First-principles data

Within r2SCAN+rVV10, C17H15N5O2 [P1] is found to have a 2p orbital population per N atom (occupied states) of 3.6 and a N 2p-band center vs. VBM (occupied states) of -5.08 eV.
Within DFT-r2SCAN, DyPt2Si2 [I4/mmm, tetragonal] is found to have a 5d orbital population per Dy atom (occupied states) of 2.2, a band center ε_5d − EF of occupied Dy states of -3.09 eV, a 5d orbital population per Pt atom (occupied states) of 9.0, a band center ε_5d − EF of occupied Pt states of -4.38 eV, a 3p orbital population per Si atom (occupied states) of 2.9 and a band center ε_3p − EF of occupied Si states of -4.50 eV.
TlCO3 [R-3] was studied in DFT-r2SCAN, where its 6s orbital population per Tl atom (occupied states) equals 1.4, its Tl 6s-band center vs. VBM (occupied states) equals -3.29 eV, its 6p orbital population per Tl atom (occupied states) equals 0.6, its Tl 6p-band center vs. VBM (occupied states) equals -4.62 eV, its 2p orbital population per C atom (occupied states) equals 1.4 and its C 2p-band center vs. VBM (occupied states) equals -6.06 eV.
Within DFT-r2SCAN, K2BaZn2O4 [C2/m] is found to have a 3p orbital population per K atom (occupied states) of 6.0, a K 3p-band center vs. VBM (occupied states) of -12.84 eV, a 5p orbital population per Ba atom (occupied states) of 5.9, a Ba 5p-band center vs. VBM (occupied states) of -10.67 eV, a 3d orbital population per Zn atom (occupied states) of 9.9 and a Zn 3d-band center vs. VBM (occupied states) of -5.02 eV.